Calculated properties

Task: estimate the HSE06 hybrid DFT result for a Si atom (bonded to 3 Si at 2.33 to 2.35 Å; 0.0 Å from the defect's centre; 1.1 Å into the Si from the interface) at a Si dangling bond (backed by three Si, a model of the Pb1 centre) (charge 0; spin moment 1 μB; 1.1 Å into the Si from the interface) in a stack of SiO2 on Si(001) under 1.5% biaxial tension (remark: one small model of the interface).
Answer: ground-state IAO charge of Si -0.12 e